When a (110)-oriented MnCoPd2 surface in Pmmm, #47 (4.4 Å film) is calculated with GGA-PBE, the E_vac − E_F is 4.75 eV. We ran PET-OMAD-S+D3(BJ) (machine-learned potential) on neutral antisite Al on the Ga sublattice (Al_Ga) in InGaAlSb3 in P3m1, #156 (24-atom cell, from the pure elements) and found that its energy of formation is 0.06 eV. We ran GGA-PBE on Si substituting for C in a sheet of C (5.56% Si) (remark: doubtful) and found that its E_vac − E_CBM is 4.01 eV. When BTO in Pmm2, #25 (under +1.5% of biaxial strain in the (100) plane) is calculated with GGA-PBEsol, the unit cell dimension a is 3.921 Å, the unit-cell edge length b is 4.019 Å and the lattice parameter c is 4.097 Å. When Y2GaN3 in R3, #146 is calculated with GGA-PBEsol, the direction-averaged hole mass m_h (harmonic mean) is 0.744 m_e. When a (110)-oriented FePt2Hg surface in P4/mmm, #123 (6.1 Å film) is calculated with r²SCAN, the magnetic moment is 0.99 Bohr magnetons per atom. When a (010)-oriented AlBN2 surface in Cm, #8 (6.7 Å film) is calculated with GGA-PBEsol (remark: doubtful: it includes the strain energy of another functional's geometry), the surface energy is 2.25 J m-2. When a two-dimensional structure of ZrPtSe4 in P2/m, #10 (4 layers) is calculated with PBE+D3(BJ) (remark: doubtful: the cells may differ in a second way, such as a distortion that only some of them made, so their differences needn't come from the stated change), the E_vac − E_CBM is 4.82 eV. We ran GGA-PBE on a (100)-oriented RuCuAl4 surface in I422, #97 (9.0 Å film) and found that its mean nearest-neighbor separation is 2.526 Å, its vertical distance between the film's topmost and bottommost nuclei is 7.412 Å and its shortest interatomic distance d_min is 2.497 Å. We ran r²SCAN on CePrH6 in P4/mmm and found that its mean atomic volume is 10.0 Å3/atom. We ran optB88-vdW on MgIr2Si in Fm-3m and found that its DOS within ~0.2 eV of E_F is 0.463 states/eV per atom and its Fermi-surface average of v_F is 3.100 10⁵ m/s. When a two-dimensional structure of ordered Hf0.5Ti0.5S2 in P2/m, #10 (1 layer) is calculated with DFT-LDA (remark: doubtful: the gap is so narrow that the bands may be inverted), the CBM effective mass is 0.44 m_e. We ran PBE+D3(BJ) on a neutral Cu interstitial in Nb3Cl8 in P-3m1 (44-atom cell) and found that its maximum host-atom displacement Δr_max is 0.072 Å. When a (110)-oriented ordered Ba0.1Sr0.1Ca0.8 surface in P4/m, #83 (12.4 Å film) is calculated with GGA-PBEsol, the E_vac − E_F is 2.75 eV. We ran GGA-PBEsol on 1T-titanium diselenide and found that its DOS within ~0.2 eV of E_F is 0.319 states/eV per atom and its Fermi-surface average of v_F is 4.371 10⁵ m/s. We ran GGA-PBEsol on a neutral Ge vacancy (V_Ge) (next to 2 Ge and 2 Si) in ordered Si0.5Ge0.25Sn0.25 in Cm, #8 (36-atom cell, from the pure elements) (remark: doubtful: it includes the strain energy of another functional's geometry) and found that its energy of formation is 2.86 eV. We ran PBE0@PBE on ordered Ge1.5Si1.5N4 in Imm2, #44 and found that its calculated widest DOS gap near the Fermi level E_F is 3.960 eV and its calculated E_gap (HOMO-LUMO) is 3.960 eV. When the (11-20) surface of hcp Re in P63/mmc (5.5 Å film) is calculated with DFT-LDA, the DOS within ~0.2 eV of E_F is 1.003 states/eV per atom. We ran SevenNet-l3i5+D3(BJ) (machine-learned potential) on HfZrGeSiO8 in Pm, #6 and found that its mean atomic volume is 10.7 Å3/atom. When a (11-20)-oriented WZ indium arsenide surface (8.6 Å film) is calculated with PBEsol+D3(BJ), the ionization potential (IP) is 5.12 eV. Experiment gives InAs (F-43m) an ionisation energy of 5.3 eV (photoemission threshold). We ran r²SCAN+SOC on La substituting for Y in YRh2 in Fd-3m (25% La) and found that its DOS within ~0.4 eV of E_F is 0.656 states/eV per atom. When a two-dimensional structure of Y2GeI2 in R-3m, #166 (1 layer) is calculated with DFT-LDA, the E_vac − E_CBM is 4.65 eV. We ran GGA-PBE on Rb2Bi2Al2O7 in P-3m1, #164 and found that its density is 4.922 g/cc, its mean nearest-neighbor separation is 2.031 Å, its unit cell dimension a is 5.854 Å, its lattice parameter c is 8.581 Å and its Bi–neighbour distance averaged over the 3 closest atoms is 2.079 Å. We ran MACE-MPA-0 (machine-learned potential) on neutral antisite S on the Se sublattice (S_Se) in ordered ZnS0.5Se0.5 in R3m, #160 (28-atom cell, from the pure elements) and found that its energy of formation is -0.20 eV.